DFT results

r²SCAN+rVV10 run on Li2MnI6 in R-3 finished: ΔEf = -0.83 eV per atom
r²SCANh run on Mg32SnSi15 in Im-3m finished: ΔEf = -0.21 eV per atom
r²SCAN+U run on triclinic silver nickel tantalum oxide (AgNi7Ta16O48) in P-1, triclinic finished: ΔEf = -2.75 eV per atom
r²SCAN run on orthorhombic yttrium zinc telluride (Y2ZnTe) in Cmcm, orthorhombic finished: ΔEf = -0.97 eV per atom